[r2SCAN with HSE06 band edges] ordered In0.5Al0.5P [P-4m2], substitutional Ga impurity at the In site (Ga_In), under the most favourable growth conditions for the dopant, Δμ_Ga = -0.29 eV and Δμ_In = 0 eV relative to the elemental phases (remark: not checked against measurements): defect formation energy at the valence band maximum (q = 0) = 0.04 eV, E_form (E_F at midgap) = 0.04 eV
[r2SCAN with HSE06 band edges] w-indium(III) nitride, substitutional Mn impurity at the In site (Mn_In), μ_Mn = -1.12 eV and μ_In = 0 eV, referenced to the elements (remark: an unsure finite-size correction; not checked against measurements): defect formation energy at the valence band maximum (q = +2) = -0.84 eV, E_form (E_F at midgap) = -0.16 eV
[r2SCAN+rVV10 with HSE06 band edges] ordered Ga0.5Al0.5Sb [P-4m2], substitutional P impurity at the Ga site (P_Ga), atomically ordered alloy, growth limit most favourable to defect formation, phosphorus and gallium chemical potentials of -0.98 and -0.41 eV, respectively, measured from the elements (remark: not converged with the cell's size; not checked against measurements): defect formation energy at the valence band maximum (q = -1) = 3.95 eV
[r2SCAN with HSE06 band edges] Zn4SeS3 [P-43m], Ru on Zn's site, an ordered alloy, in the growth that favours it most, with chemical potentials relative to the elements of 0 eV for Ru and -0.91 eV for Zn (remark: not checked against measurements): defect formation energy at the valence band maximum (q = +2) = 0.49 eV, defect formation energy at the valence band maximum (q = +1) = 1.16 eV, defect formation energy at the valence band maximum (q = 0) = 2.45 eV, defect formation energy at the valence band maximum (q = -1) = 4.52 eV, defect formation energy at the valence band maximum (q = -2) = 7.93 eV, E_form (E_F at midgap) = 2.45 eV
[r2SCAN with HSE06 band edges] ordered In0.125Al0.875N [Cm], substitutional Pb impurity at the Al site (Pb_Al), chemically ordered alloy, host site 2a with 4-fold N coordination, d_avg = 1.91 Å, μ_Pb = 0 eV and μ_Al = -3.06 eV vs. the elements (remark: not checked against measurements): defect formation energy at the valence band maximum (q = +1) = 0.41 eV, defect formation energy at the valence band maximum (q = 0) = 3.37 eV, defect formation energy at the valence band maximum (q = -1) = 6.66 eV, defect formation energy at the valence band maximum (q = -2) = 12.17 eV, E_form (E_F at midgap) = 2.68 eV
[r2SCAN+rVV10 with HSE06 band edges] ordered In0.75Al0.25As [P-43m], substitutional Ca impurity at the In site (Ca_In), atomically ordered alloy, growth limit most favourable to defect formation, calcium and indium chemical potentials of -2.58 and -0.67 eV, respectively, measured from the elements (remark: not checked against measurements): defect formation energy at the valence band maximum (q = 0) = 2.04 eV, defect formation energy at the valence band maximum (q = -1) = 2.17 eV, E_form (E_F at midgap) = 1.65 eV
[HSE06] CaF2 [Fm-3m], Ga on Ca's site, with the pure elements as reservoirs (remark: not checked against measurements): defect formation energy at the valence band maximum (q = -3) = 30.99 eV, defect formation energy at the valence band maximum (q = -4) = 40.39 eV
[HSE06] zinc blende Ge0.5Si0.5 [F-43m], substitutional Pd impurity at the Ge site (Pd_Ge), chemical potentials referenced to the elemental phases (remark: a hybrid suits this metal reservoir poorly; not checked against measurements): defect formation energy at the valence band maximum (q = +1) = 0.86 eV